DFT results

optB88-vdW//rev-vdW-DF2 run on RuCl2(CO)* dissociation into RuCl2* and CO* on Ru(0001) (remark: the same calculation in rev-vdW-DF2 missed its lab check) finished: activation barrier from the adsorbed reactant = 0.10 eV
r2SCAN+rVV10//rev-vdW-DF2 run on elementary step BH3* → BH2* + H* on F-covered Mo(110) with 7.1 preadsorbed F atoms per nm², simulation cell of 1.12 nm² in the surface plane (remark: the same calculation in rev-vdW-DF2 missed its lab check on clean surfaces' barriers; the layer rearranges into a higher form than its reference, and a lower one may exist) finished: activation barrier from the adsorbed reactant = 0.10 eV, reverse activation barrier from the separately adsorbed products = 0.44 eV, energy of the transition state less that on the clean surface, both relative to the gas = 0.14 eV